atomic O adlayer on the Si/Ti-terminated Ti5Si3(0001) surface, 10.4 O atoms/nm²
functional: BEEF-vdW on rescaled rev-vdW-DF2 geometries
remark: the same calculation in rev-vdW-DF2 missed its lab check on pure metals; metastable, as a structure with one of the layer's atoms under the surface lies lower
mean adsorption energy per O atom (O taken from gaseous H2O minus H2, negative if exothermic): -1.54 eV

a layer of atomic O on the Co/Si-terminated CoSi(100) surface, 10.3 O atoms/nm²
functional: r2SCAN+rVV10 on rescaled rev-vdW-DF2 geometries
remark: the same calculation in rev-vdW-DF2 missed its lab check on pure metals; the slab may have a lower magnetic state; the clean slab may be magnetic; metastable, as a structure with a displaced host atom lies lower
mean adsorption energy per O atom (O taken from gaseous H2O minus H2, negative if exothermic): -0.28 eV

layer of O adatoms on the stepped Ir(211) face, 15.1 O atoms/nm²
functional: RPBE on rescaled rev-vdW-DF2 geometries
remark: the same calculation in rev-vdW-DF2 missed its lab check on pure metals
mean adsorption energy per O atom (O taken from gaseous H2O minus H2, negative if exothermic): 1.36 eV

layer of atomic O on the TiN(100) surface, 5.6 O atoms/nm²
functional: RPBE on rescaled rev-vdW-DF2 geometries
remark: the same calculation in rev-vdW-DF2 missed its lab check on pure metals; metastable, as a structure with a displaced host atom lies lower
mean adsorption energy per O atom (O taken from gaseous H2O minus H2, negative if exothermic): 0.04 eV

layer of atomic O on the ferromagnetic Ni(111) surface, 4.2 O atoms/nm²
functional: r2SCAN+rVV10 on rescaled rev-vdW-DF2 geometries
remark: the same calculation in rev-vdW-DF2 missed its lab check on pure metals
mean adsorption energy per O atom (O taken from gaseous H2O minus H2, negative if exothermic): -0.07 eV

atomic O adsorbed as a layer on the Al-terminated (100) face of NiAl, 10.6 O atoms/nm²
functional: BEEF-vdW on rescaled rev-vdW-DF2 geometries
remark: the same calculation in rev-vdW-DF2 missed its lab check on pure metals; the clean slab may be magnetic; the layer reconstructs the surface, and other reconstructions may be lower; metastable, as a structure with a displaced host atom lies lower
mean adsorption energy per O atom (O taken from gaseous H2O minus H2, negative if exothermic): -1.94 eV

layer of atomic O on the Si-terminated C49-TiSi2(021) surface, axes a < c < b, 9.8 O atoms/nm²
functional: rev-vdW-DF2
remark: this method missed its lab check on pure metals; the real surface would probably be partly covered by its own adatoms; the layer reconstructs the surface, and other reconstructions may be lower
mean adsorption energy per O atom (O taken from gaseous H2O minus H2, negative if exothermic): -1.31 eV